DFT results

- Ca₄CuAuN₂ (space group Amm2, No. 38): r2SCAN elastic tensor component C44 32.6 GPa, elastic tensor component C55 31.6 GPa, elastic tensor component C66 32.1 GPa
- Cu₂Zn₃(AsO₄)₄ (space group P1, No. 1): r2SCAN elastic tensor component C24 -1.0 GPa, elastic tensor component C25 7.6 GPa, elastic tensor component C26 7.7 GPa, elastic tensor component C34 -23.7 GPa, elastic tensor component C35 1.2 GPa, elastic tensor component C36 2.4 GPa
- YZrRu₄ (space group F-43m, No. 216): r2SCAN elastic tensor component C11 259 GPa, elastic tensor component C12 178 GPa, elastic tensor component C44 63.5 GPa
- Sr₂Rh₃PtSn₄ (space group P-4m2, No. 115): r2SCAN (remark: elastically unstable) elastic tensor component C11 131 GPa, elastic tensor component C12 64.4 GPa, elastic tensor component C13 93.3 GPa, elastic tensor component C33 124 GPa, elastic tensor component C44 13.4 GPa, elastic tensor component C66 -1.3 GPa
- Ca₄Mg₃ (space group R-3, No. 148): r2SCAN elastic tensor component C15 8.0 GPa
- RaSr₂Mn₂Si₄O₁₄ (space group C2, No. 5): r²SCAN+U elastic tensor component C46 6.5 GPa
- Yb₂Zn(SO₄)₂(TeO₃)₂ (space group P-1, No. 2): r2SCAN elastic tensor component C45 -1.4 GPa, elastic tensor component C46 -5.8 GPa, elastic tensor component C56 -0.3 GPa
- TiTa₂Te₄ (space group C2/m, No. 12): r2SCAN elastic tensor component C46 3.2 GPa